Calculations on YPdMgGe2 (I-4m2) with PBEsol yield a heat of formation of -0.76 eV atom⁻¹.

With PBEsol, we obtain for LaRh$_{2}$B$_{2}$O (I4/mmm, tetragonal) a lowest optical phonon frequency at Γ (imaginary shown as negative) of 115.5 cm⁻¹.

Calculations on K$_{2}$CdGeS$_{4}$ (I$\bar{4}$, tetragonal) with LDA yield an elastic constant C$_{44}$ of 12.41 GPa.

With MACE-MPA-0 (machine-learned potential), we obtain for CaLaCu (Cmcm, orthorhombic) an atomic volume of 31.2 Å³/atom.